* C7H4BrNO3 (P21/c): r2SCAN+rVV10 quadrupole coupling size (Br) 611 MHz, highest NQR line (Br) 307 MHz
* ScZn2Ga (Cmcm): r2SCAN electrons per atom (filled shells, Ga 4p) 3.3, band centre from the Fermi level (filled shells, Ga 4p) -2.96 eV
* Sr2PtAl7 (P-4m2): r2SCAN resistivity times mean free path along worst axis 40.0 ×10⁻¹⁶ Ω m²
* B2 GdAg: r2SCAN bulk modulus 68 GPa
* CH3NH3AsO2·H2O (P21): r2SCAN+rVV10 nearest neighbours (H–O) 0.99 Å, nearest neighbours (H–N) 1.03 Å, nearest neighbours (C–H) 1.09 Å, nearest neighbours (As–O) 1.71 Å
* Fr2KCrF6 (Fm-3m): r2SCAN+U energy above hull 0.0 meV/atom, density 5.74 g/cm³, formation energy with spin-orbit coupling -3.116 eV/atom
* Y4N2Te2S (C2/m): r2SCAN elastic constant (C11) 120 GPa, elastic constant (C12) 54.2 GPa, elastic constant (C13) 35.9 GPa, elastic constant (C22) 142 GPa, elastic constant (C23) 35.9 GPa, elastic constant (C33) 119 GPa
* CsHgRhF6 (P312): r2SCAN mean Bader basin volume (Cs) 37.5 Å³, mean Bader basin volume (Hg) 20.2 Å³, mean Bader basin volume (Rh) 12.0 Å³, mean Bader basin volume (F) 15.9 Å³
* ZnNiOS (P63mc): HSE06 calculated band gap 2.82 eV
* LuFe2B2 (I4/mmm): r2SCAN interband ε2 (3 eV) 15, interband ε2 (5 eV) 6.7
* La3Ag4Sn2Ge2 (Immm): r2SCAN resistivity times mean free path along worst axis 66.1 ×10⁻¹⁶ Ω m²
* CaGe2S4 (Pnma): r2SCAN elastic constant (C11) 59.7 GPa, elastic constant (C12) 35.2 GPa, elastic constant (C13) 31.5 GPa, elastic constant (C22) 65.6 GPa, elastic constant (C23) 33.6 GPa, elastic constant (C33) 88.9 GPa
* D022 VAl3: r2SCAN permittivity at 633 nm (ε1) 20, permittivity at 633 nm (ε2) 23
* Li2MnGeCl6 (R3): HSE06 calculated least direct gap 4.59 eV
* Fe10OF19 (Amm2): r2SCAN+U calculated band gap 1.20 eV
* Ca2CoTaO6 (P21/m): HSE06 sizes of the largest moments within atomic spheres (Co) 3.08 μB
* Ni8Al2As (Immm): r2SCAN resistivity times mean free path along worst axis 20.7 ×10⁻¹⁶ Ω m²
* LaYRu2Ga2 (P-3m1): r2SCAN field gradient Vzz (La) -13.1 ×10²¹ V/m², field gradient's asymmetry (La) 0.00, quadrupole coupling size (La) 65.2 MHz, highest NQR line (La) 14.0 MHz, field gradient Vzz (Y) -5.68 ×10²¹ V/m², field gradient's asymmetry (Y) 0.00
* CoCuZnGa (P4mm): r2SCAN quadrupole coupling size (Cu) 13.0 MHz, highest NQR line (Cu) 6.64 MHz, field gradient Vzz (Zn) 1.12 ×10²¹ V/m², field gradient's asymmetry (Zn) 0.65, quadrupole coupling size (Zn) 3.30 MHz, highest NQR line (Zn) 0.925 MHz
* Sr2ZnBiAs (P21/m): r2SCAN+rVV10 field gradient Vzz (Zn) 11.2 ×10²¹ V/m², field gradient's asymmetry (Zn) 0.61, quadrupole coupling size (Zn) 33.0 MHz, highest NQR line (Zn) 9.31 MHz, field gradient Vzz (Bi) -17.3 ×10²¹ V/m², field gradient's asymmetry (Bi) 1
* LiCaPt2Si2 (P-3m1): r2SCAN formation energy -0.93 eV/atom
* MnPtSbO6 (Pc): r2SCAN+U electron mass (at 21° from the normal to the bc plane) 0.96 m_e, electron mass (at 2° from [10−1]) 1.6 m_e, electron mass (along b) 3.1 m_e
* RhPdBi (P4/nmm): r2SCAN formation energy -0.17 eV/atom
* Sc6Fe2Co (Immm): r2SCAN mean Bader basin volume (Sc) 14.6 Å³, mean Bader basin volume (Fe) 26.8 Å³, mean Bader basin volume (Co) 32.9 Å³